Simulation summary

We ran r2SCANh on ZnO2 (Pa-3) and found that its static dielectric constant is 9.5.